{"compound": "the reaction C2H6* → C2H5* + H* on Rh(100)", "method": "rev-vdW-DF2", "C-H bond length in the transition state (breaking bond) [Å]": 1.54, "imaginary frequency of the transition state (magnitude, rigid slab) [cm^-1]": 789, "net QTAIM charge on the adsorbate in the transition state [e]": -0.01, "ZPE(TS) − ZPE(reactant state) [eV]": -0.13}